{"compound": "LaScO3 perovskite", "system": "pseudomorphic (001) layer, in-plane strain εxx = εyy = -3%, P21/m, pseudocubic axes b ≥ a, one domain, constant-strain conditions at 0 K", "method": "DFT (LDA)", "remark": "not checked against measurements", "mean static dielectric constant ε0": 28.2, "out-of-plane static dielectric constant": 34.7, "εa(0)": 23.3, "static dielectric constant along b": 26.5, "static dielectric constant along c": 34.7}
{"compound": "Mo single atom + V_Te(top) + V_Te(bottom), same column, in free-standing 1H-MoTe2 monolayer", "method": "rev-vdW-DF2 on r2SCAN+rVV10 geometries", "remark": "the same calculation in r2SCAN+rVV10 missed its lab check", "Eb at the lowest-energy site, relative to the free atom (positive = bound) [eV]": 5.18, "most favourable site energy, adatom on the perfect sheet taken as zero [eV]": -4.00}
{"compound": "4H-SiC", "space_group": "P63mc", "system": "Ni on Si's site, 4H polytype, charge -1, spin 3/2, on the hexagonal site of Si, about C3v symmetry", "method": "r2SCAN on HSE06 geometries", "N↑ − N↓ summed over all C atoms [electrons]": 1.21, "N↑ − N↓ summed over all Ni atoms [electrons]": 1.58, "N↑ − N↓ summed over all Si atoms [electrons]": 0.22}
{"compound": "H-passivated Si(001)-2×1", "system": "reaction SnCl2(g) + H* → SnHCl2* (insertion in a surface bond) at a surface Si atom, 2.36 nm² surface cell", "method": "transition-state theory on HSE06-D3(BJ)//r2SCAN+rVV10 with a CCSD(T) cluster correction", "remark": "not checked against measurements", "log_10 r for barrier crossing from the gas phase (r in s⁻¹ per unoccupied site, p = 1 Torr, T = 400 °C)": -5.8, "log_10 r for barrier crossing from the gas phase (r in s⁻¹ per unoccupied site, p = 1 Torr, T = 600 °C)": -4.0, "log_10 r for barrier crossing from the gas phase (r in s⁻¹ per unoccupied site, p = 1 Torr, T = 800 °C)": -2.9, "log_10 r for barrier crossing from the gas phase (r in s⁻¹ per unoccupied site, p = 1 Torr, T = 1000 °C)": -2.1, "decadic logarithm of the unimolecular rate constant (s⁻¹) for reaction of the adsorbed complex at 400 °C": 1.1, "decadic logarithm of the unimolecular rate constant (s⁻¹) for reaction of the adsorbed complex at 600 °C": 3.8}
{"compound": "a-InZnO (In:Zn = 2:1)", "system": "O atom (bonded to 2 In and 2 Zn; to 1 In and 2 Zn without the defect; 3.06 Å from the defect) at interstitial H (charge -1; as a hydroxyl; nearest metals Zn at 2.3 Å, Zn at 2.5 Å, In at 2.7 Å, In at 2.9 Å and In at 2.9 Å)", "method": "LAK on r2SCAN geometries", "remark": "such values missed their lab check; a learned potential made the glass; it may ionize in a larger cell; metals trap two of the electrons, and in HSE06 such forms are almost never as stable as charge +1; includes a lasting rearrangement of the glass", "¹⁷O quadrupole coupling C_Q (eQV_zz/h) [MHz]": -2.40}
{"compound": "polar orthorhombic Hf0.25Zr0.75O2 (space group 29) with a cation-site Ce fraction of 3.12%", "system": "σ = 0, Zr24Hf7CeO64 SQS (one configuration), monodomain, direction 1 = longest axis, direction 3 = +P defined from the fluorite structure", "method": "DFT-PBEsol", "remark": "not checked against measurements", "elastic stiffness C44 [GPa]": 83, "elastic stiffness C55 [GPa]": 84, "elastic stiffness C66 [GPa]": 120}
{"compound": "CH3C(CH3)C(CH3)CH3* dissociation to CH3C(CH2)C(CH3)CH3* + H* at the (10-11) surface of ruthenium", "method": "harmonic transition-state theory on RPBE//rev-vdW-DF2", "log10(k_rev/s⁻¹) at 300 °C, per site at unit coverages": 3.4, "log10 of the reactive uptake coefficient per gas-surface collision at T = 300 °C": -12.0}
{"compound": "Ir(CH2CHCH2)(CO)3 adsorbate on Ir(211)", "method": "rev-vdW-DF2", "remark": "this method missed its lab check on binding energies; some starts fell apart, so it may be short-lived", "harmonic free energy of adsorption at 10 Pa and 200 °C [eV]": -2.44, "harmonic free energy of adsorption at 10 Pa and 300 °C [eV]": -2.11, "harmonic free energy of adsorption at 10 Pa and 400 °C [eV]": -1.79}
{"compound": "ZrIr", "space_group": "Cmcm, #63", "method": "PBEsol + Boltzmann transport", "remark": "the same calculation in r2SCAN missed its lab check", "a-axis phonon-limited resistivity at 673 K [uOhm cm]": 19.1, "b-axis phonon-limited resistivity at 673 K [uOhm cm]": 97.1, "ρph along the c axis at 673 K [uOhm cm]": 35.6, "direction-averaged phonon-limited resistivity at 673 K [uOhm cm]": 33.0}
{"compound": "reaction Al(N(CH3)2)(CH3)* → Al(N(CH3)2)* + CH3* on W(110)", "method": "harmonic transition-state theory on r2SCAN+rVV10//rev-vdW-DF2", "remark": "the same calculation in rev-vdW-DF2 missed its lab check on barriers", "log₁₀ of the forward rate constant kf (s⁻¹) at 200 °C": 5.6, "log₁₀ of the forward rate constant kf (s⁻¹) at 300 °C": 6.6, "log₁₀ of the forward rate constant kf (s⁻¹) at 400 °C": 7.3, "log10(k_rev/s⁻¹) at 300 °C, per site at unit coverages": 5.0}
{"compound": "SrCu2Ga", "space_group": "R-3m, #166", "system": "grain-boundary-free, perfectly rough surfaces (p = 0), orientationally averaged", "method": "RPBE + a Boltzmann size-effect model", "remark": "not checked against measurements; its bulk resistivity comes from a calculation that missed its lab check", "film resistivity ρ at t = 5 nm, T = 295 K [uOhm cm]": 49.6, "film resistivity ρ at t = 10 nm, T = 295 K [uOhm cm]": 39.4, "film resistivity ρ at t = 20 nm, T = 295 K [uOhm cm]": 34.1, "film resistivity ρ at t = 50 nm, T = 295 K [uOhm cm]": 31.1}
{"compound": "gas-phase ligand-exchange reaction HfCl4 + AlH(CH3)2 → HfHCl3 + Al(CH3)2Cl", "method": "PBE0-D3(BJ)//ωB97X-D3(BJ)", "remark": "not checked against measurements", "reaction enthalpy ΔHr (298 K) [kJ/mol]": 27.0}
{"compound": "Zr(NMe2)4 adsorbed on β-Si3N4(0001) with 6.0 F and 6.0 NH per nm²", "system": "not dissociated, surface concentration 0.67E14 cm-2", "method": "ωB97M-V//r2SCAN+rVV10", "remark": "not checked against measurements; at best metastable, as a reacted form is lower in r2SCAN+rVV10", "electronic adsorption energy ΔE_ads, exothermic negative [eV]": -0.83}
{"compound": "aqueous conversion of [Sc(HO2)2(H2O)4]⁺ (distorted dodecahedral, singlet, ligand bound by 2 O and 2 OH, protonated at coordinated O ×2) to [Sc(HO2)2(H2O)3]⁺ (pentagonal bipyramidal, singlet, ligand bound by 2 O and 2 OH, protonated at coordinated O ×2)", "system": "balanced by liquid water; ligand, in any protonation state: peroxide", "method": "r2SCAN-D4/SMD//B3LYP-D4 with no outer waters", "remark": "not checked against measurements", "standard-state Gibbs free energy change (25 °C) [kJ/mol]": 8.4}
{"compound": "amorphous indium gallium zinc oxide with an atomic ratio of In:Ga:Zn = 5:1:6", "system": "In atom (bonded to 5 O at 2.08 to 2.26 Å), undefected host, quenched structure no. 4", "method": "DFT-r2SCAN", "remark": "such values missed their lab check, which had only other elements; a learned potential made the glass; the sign means little, as η is near 1", "¹¹⁵In C_Q [MHz]": 136, "electric field gradient asymmetry parameter": 0.94}
{"compound": "bare Mo(110)", "system": "reaction Mo(NtBu)2(NMe2)2 → Mo(NtBu)2(NMe2)* + NMe2* (Mo(NtBu)2(NMe2)2 = bis(tert-butylimido)bis(dimethylamido)molybdenum) at a full inhibitor layer of 3-hexyne (bound by hexyne → C6H9* + ½ H2; 3.3 per nm²), less one molecule per cell,, 1.54 nm² cell", "method": "optB88-vdW//r2SCAN+rVV10", "remark": "not checked against measurements; a product has no bond to the surface, and might desorb", "ΔE_rxn (separated reactants → adsorbed products) [eV]": -0.29}
{"compound": "an isolated pair of neutral S and Se atoms", "system": "lowest electronic state found, the interaction energy over the bare nuclei's repulsion", "method": "scalar-relativistic r2SCAN", "remark": "not checked against measurements", "Coulomb screening factor for atoms 0.2 Å apart": 0.260, "Coulomb screening factor for atoms 0.25 Å apart": 0.201, "Coulomb screening factor for atoms 0.3 Å apart": 0.156, "Coulomb screening factor for atoms 0.35 Å apart": 0.124, "Coulomb screening factor for atoms 0.4 Å apart": 0.101, "Coulomb screening factor for atoms 0.45 Å apart": 0.0838}
{"compound": "the gas-phase abstraction SiBr4 + CH3 → SiBr3 + CH3Br", "method": "PW6B95-D3(BJ)//ωB97X-D3(BJ)", "remark": "the same calculation in ωB97M-V missed its lab check on activation energies", "H(TS) − H(separated reactants) at 298 K on the doublet (S = 1/2) surface [kJ/mol]": 68.1}
{"compound": "amorphous indium gallium zinc oxide with an atomic ratio of In:Ga:Zn = 3:1:1", "system": "O atom (bonded to 2 In and 2 Zn; 3.76 Å from the defect) at interstitial H (charge +1; as a hydroxyl; nearest metals Ga at 2.5 Å, Zn at 2.6 Å, In at 2.7 Å, In at 2.9 Å and In at 3.1 Å)", "method": "HSE06 on r2SCAN geometries", "remark": "such values missed their lab check; a learned potential made the glass", "¹⁷O quadrupole coupling C_Q (eQV_zz/h) [MHz]": -4.71}
{"compound": "N vacancy near the interface of Si3N4 deposited on the polar faces of GaN", "system": "1.4-Å depth in GaN relative to interface 1, (0001) (Ga-polar) GaN face adjoining Si3N4, bonded to 4 Ga atoms", "method": "DFT-HSE06", "remark": "one site in one model", "net spin magnetic moment in charge state -1 [μB]": 0.00, "shortest Ga-Ga distance across the vacancy in charge state -1 [Å]": 2.61}
{"compound": "polar orthorhombic (Pca21) HfO2 with La on 6.25% of the cation sites and compensating vacancies on 1.56% of the O sites", "system": "stress-free, one quasi-random Hf30La2O63 cell, single domain, axis 1 the long one and 3 along the polarization as counted from fluorite", "method": "DFT (LDA)", "remark": "not checked against measurements", "piezoelectric coefficient e33 [C m⁻²]": -1.54, "piezoelectric coefficient e31 [C m⁻²]": -1.27, "piezoelectric coefficient e32 [C m⁻²]": -1.41, "piezoelectric coefficient e15 [C m⁻²]": -0.19, "piezoelectric coefficient e24 [C m⁻²]": 0.65}
{"compound": "Si2ON2", "space_group": "Cmc21, #36", "system": "point defect Li_Si", "method": "DD-RSH-CAM", "shortest Li–O separation, defect charge +3 [Å]": 1.74, "off-centre displacement of the Li atom at charge +3 [Å]": 2.50, "shortest Li–O separation, defect charge 0 [Å]": 1.70, "off-centre displacement of the Li atom at charge 0 [Å]": 0.13, "shortest Li–O separation, defect charge -1 [Å]": 1.70, "off-centre displacement of the Li atom at charge -1 [Å]": 0.20}
{"compound": "the 180° domain wall on (11-20) in wurtzite Al0.583Sc0.417N", "system": "the armchair inversion boundary, one random arrangement of 240 sites", "method": "PBEsol on r2SCAN+rVV10 geometries", "remark": "not checked against measurements", "wall energy [mJ/m²]": 166, "mean barrier for sideways motion of the flat domain wall by one step [mJ/m²]": 121}
{"compound": "beta-Ga2O3", "space_group": "C2/m", "system": "F on O's site next to a vacancy of O, in the lowest form on its migration path", "method": "DFT-PBEsol", "remark": "a rival form or path lies close; not checked against measurements", "lowest principal value of the elastic dipole tensor for q = +1, EF = E_VBM (positive = expansive) [eV]": -8.7, "middle of the three eigenvalues of the elastic dipole P, charge state q = +1, Fermi level pinned at the VBM, P > 0 for expansion [eV]": -1.1, "highest principal component of the elastic dipole tensor, P_max (charge state +1, Fermi level at the valence band maximum, positive for expansion of the host) [eV]": 1.5}